Calculations on CHCHCHCHCHC adsorbed on the Pt(111) surface with rev-vdW-DF2 yield a net Bader charge on the adsorbate of -0.18 e, a work function change on adsorption (one adsorbate per 1.29 nm²) of -0.98 eV and a highest harmonic wavenumber of the adsorbate of 3029 cm-1.

Calculations on cyclo-C(CH3)CH2CH2CH2CH2 adsorbed on Rh(100) with rev-vdW-DF2 yield a net Bader charge on the adsorbate of -0.03 e, a work function change on adsorption (one adsorbate per 1.16 nm²) of -0.86 eV and a highest harmonic wavenumber of the adsorbate of 2991 cm-1.

Calculations on adsorbed CH2 on chd-precovered (1.9 nm⁻²) Ru(0001) (1.59 nm² cell, chd: 1,3-cyclohexadiene) with rev-vdW-DF2 yield a net Bader charge on the adsorbate of -0.51 e, a work function change on adsorption of -0.10 eV and a highest harmonic wavenumber of the adsorbate of 2941 cm-1.

With rev-vdW-DF2, we obtain for Si3H8* on Mo3Si(110) (Si-terminated) with 5.9 I per nm² pre-adsorbed (surface cell area 1.35 nm²) (remark: it may split as it lands) a net Bader charge on the adsorbate of -0.02 e, a work function change on adsorption of 0.00 eV and a highest harmonic wavenumber of the adsorbate of 2158 cm-1.

Calculations on adsorbed MoF6 on Mo(110) with preadsorbed CO at 5.3 per nm² (surface cell area 1.12 nm²) with rev-vdW-DF2 (remark: the layer rearranges into a higher form than its reference, and a lower one may exist; an adsorbed state may be short-lived) yield a net Bader charge on the adsorbate of -1.08 e, a work function change on adsorption of 0.49 eV and a highest harmonic wavenumber of the adsorbate of 676 cm-1.

With r²SCAN+rVV10, we obtain for pyridine adsorbed on clean InAs(110) (adsorbed without dissociation, 0.64/nm²) a net Bader charge on the adsorbate of 0.06 e and a vacuum level shift on adsorption of -0.82 eV.

Calculations on Rh(cyclo[CCHCHCHCH]) adsorbed on Al/Rh-terminated RhAl(110) precovered with 3.0 Cl per nm² (surface cell area 1.01 nm²) with rev-vdW-DF2 yield a net Bader charge on the adsorbate of -1.41 e, a work function change on adsorption of -0.34 eV and a highest harmonic wavenumber of the adsorbate of 3101 cm-1.

Calculations on AlHBr adsorbed on Al-terminated D023-ZrAl3(110) with rev-vdW-DF2 yield a net Bader charge on the adsorbate of -0.70 e, a work function change on adsorption (one adsorbate per 1.47 nm²) of 0.37 eV and a highest harmonic wavenumber of the adsorbate of 1238 cm-1.

With rev-vdW-DF2, we obtain for CH2CH adsorbed on the Al/Ru-terminated RuAl(110) surface (remark: some starts fell apart, so it may be short-lived) a net Bader charge on the adsorbate of -0.69 e, a work function change on adsorption (one adsorbate per 1.01 nm²) of -0.18 eV and a highest harmonic wavenumber of the adsorbate of 3034 cm-1.

With rev-vdW-DF2, we obtain for SiH3SiHSiH3* on CoSi2(111) (Si-terminated) with 9.0 Cl per nm² pre-adsorbed (surface cell area 1.12 nm²) (remark: the layer rearranges into a higher form than its reference, and a lower one may exist; may include a further rebuilding of the surface) a net Bader charge on the adsorbate of 0.09 e, a work function change on adsorption of -0.40 eV and a highest harmonic wavenumber of the adsorbate of 2278 cm-1.

Calculations on SiH2I2* on PF3-precovered Si-terminated t-MoSi2(112) (4.0 PF3 per nm²) (surface cell area 1.24 nm²) with rev-vdW-DF2 (remark: the surface itself rearranges; the layer rearranges into a lower form than its reference; an adsorbed state may be short-lived; the layer has a lower arrangement that the search missed; the search may have missed a lower arrangement of the layer) yield a net Bader charge on the adsorbate of 0.16 e, a work function change on adsorption of -0.57 eV and a highest harmonic wavenumber of the adsorbate of 2222 cm-1.

Calculations on N adatom on Ir(211) already carrying 3.7 CHC species/nm² (surface cell area 1.09 nm²) with rev-vdW-DF2 (remark: the search may have missed a lower arrangement of the layer) yield a net Bader charge on the adsorbate of -0.77 e, a work function change on adsorption of 0.00 eV and a highest harmonic wavenumber of the adsorbate of 559 cm-1.

With rev-vdW-DF2, we obtain for Al(Me-amd)(CH3) adsorbed on Al/Cu-terminated θ-CuAl2(101) (Me-amd: N,N'-dimethylacetamidinate) a net Bader charge on the adsorbate of 0.39 e, a work function change on adsorption (one adsorbate per 1.41 nm²) of -1.04 eV and a highest harmonic wavenumber of the adsorbate of 3048 cm-1.

Calculations on CH3 adsorbed on Co/Si-terminated CoSi(100) precovered with 6.8 CH3 per nm² (1.17 nm² cell) with rev-vdW-DF2 (remark: the layer rearranges into a higher form than its reference, and a lower one may exist) yield a net Bader charge on the adsorbate of -0.60 e, a work function change on adsorption of 0.12 eV and a highest harmonic wavenumber of the adsorbate of 3036 cm-1.

With r²SCAN+rVV10, we obtain for SiH2I2 adsorbed on fluorinated anatase TiO2(101), with 5.2 terminal F and 5.2 bridging F per nm² (coverage 0.86 per nm², intact) (remark: at best metastable, as a reacted form is lower in r2SCAN+rVV10) a net Bader charge on the adsorbate of 0.08 e and a vacuum level shift on adsorption of -0.20 eV.

With rev-vdW-DF2, we obtain for CHCHC(C)CHCH adsorbed on the Si-terminated HfSi(210) surface (b < c < a) a net Bader charge on the adsorbate of -3.58 e, a work function change on adsorption (one adsorbate per 1.07 nm²) of -0.12 eV and a highest harmonic wavenumber of the adsorbate of 3031 cm-1.